Computed values

1. Hg₂Zn₆S₅Se₃ (P3m1), phosphorus-on-sulfur substitution (P_S) (site 4 of 5), 1-in-15 replacement: PBEsol substitution energy 2.05 eV
2. Zr₄AuGa (P4/mcc): PBEsol lowest optical phonon at the zone centre (negative if imaginary) 75.27 cm⁻¹
3. Be2Zn3SSe4 (Cm), (010) surface, 7.6 Å film: HSE06 electron affinity 2.89 eV
4. Ca₄AlGa₃O₁₀ (C2): MACE-MPA-0+D3(BJ) (machine-learned potential) bulk modulus 138 GPa